{"formula": "Q³ α-cristobalite SiO2(101) surface (4.9 SiOH nm⁻²)", "case": "band of the Si-O stretch of OH bonded to Si (mixed with the motion of the slab's own bonds; the higher in wavenumber of 2 such; 2 modes per cell) at the reacting site after the step O-H* + Mo(NtBu)2(NMe2)2 → O-Mo(NtBu)2(NMe2)* + HNMe2, 1.6 nm² cell", "xc": "GGA-PBEsol", "remark": "such values missed their lab check in r2SCAN+rVV10; the product may have lower forms", "intensity-weighted harmonic frequency ΣI_iω_i/ΣI_i [cm^-1]": 948}
{"formula": "Br-substituted 2H-MoSe2 (P63/mmc, 2.08% of Se replaced, N_Br = 6.7×10²⁰ cm⁻³)", "case": "bulk layered crystal, periodic array of neutral dopants, at the undoped r2SCAN+rVV10 lattice, no spin-orbit coupling", "xc": "HSE06 on r2SCAN+rVV10 geometries", "remark": "not checked against measurements; its carriers are neither clearly free nor bound", "energy of the conduction valley at 0.25 of the way from K to H relative to the band edge in the undoped host [eV]": 0.170, "change on doping in the energy of the conduction valley at 0.25 of the way from K to H relative to the band edge [eV]": 0.070, "depth of the K valence valley below the VBM, undoped host [eV]": 0.272, "shift on doping of the K hole-valley depth below the valence band maximum [eV]": -0.013}
{"formula": "diamond cubic Si", "sg": "Fd-3m", "case": "Pt on Si's site next to Sn on Si's site, charge +1, spin 1/2, about Cs symmetry, nucleus: Pt with 3 Si at 2.34 to 2.35 Å and 1 Sn at 2.59 Å, part of the defect, 2.35 Å from the atom with the most spin", "xc": "r2SCAN on HSE06 geometries", "remark": "transition-metal guests' couplings missed their lab check; much of the isotropic part may be the PAW potential's error; the orbital term is left out, and may be large; in a test radical the isotropic part was over 25% off the all-electron value", "A_iso(¹⁹⁵Pt) [MHz]": -298}
{"formula": "amorphous Ga-Zn-O with Ga:Zn = 1:5", "case": "O atom (bonded to 4 Zn; 3.22 Å from the defect) at an O vacancy (charge +2; the missing O was bonded to 5 Zn; nearest metals Zn at 2.3 Å, Zn at 2.3 Å, Zn at 2.4 Å, Zn at 2.6 Å and Zn at 2.7 Å)", "xc": "HSE06 on r2SCAN geometries", "remark": "such values missed their lab check; a learned potential made the glass; includes a lasting rearrangement of the glass", "oxygen-17 quadrupolar coupling C_Q [MHz]": 1.14}
{"formula": "added Co atom in a-Y2O3", "case": "charge +1, mean over cells", "xc": "r²SCAN", "remark": "a learned potential made the glass", "q_Bader(Co) at the migration saddle [e]": 0.65, "total magnetisation at the diffusion saddle point [Bohr magnetons]": 2, "distance from Co to its nearest atom at the transition state of migration [angstrom]": 1.85, "elastic strain energy of the glass network at the migration transition state [eV]": 2.05}
{"formula": "wurtzite gallium nitride", "case": "Ge_Ga-v_Ga pair, net spin 3 μB at charge +1 and 2 μB at charge 0", "xc": "r²SCAN", "remark": "the spin is unsure", "mass-weighted displacement ΔQ between charge states +1 and 0 [amu^½ Å]": 1.35, "largest shift in atomic position between the relaxed +1 and 0 charge states [angstrom]": 0.11}
{"formula": "ruthenium", "sg": "P6_3/mmc, no. 194", "case": "pair of substitutional nickel (replacing ruthenium) and interstitial oxygen atoms, 96-site supercell, 3.11 Å apart, sharing 2 host neighbours, O beside 4 Ru", "xc": "RPBE on rescaled r2SCAN geometries", "remark": "not checked against measurements", "Eb (positive if bound) [eV]": 0.073}
{"formula": "the reaction CH2CHC* → CHCHC* + H* on Si/Ti-terminated Ti5Si3(0001)", "xc": "harmonic transition-state theory on RPBE//rev-vdW-DF2", "remark": "the program warned about an electronic state", "log10 k_fwd (s⁻¹) at 200 °C": 4.9, "log10 k_fwd (s⁻¹) at 300 °C": 6.3, "log10 k_fwd (s⁻¹) at 400 °C": 7.3, "log10(k_rev/s⁻¹) at 300 °C, per site at unit coverages": -4.5}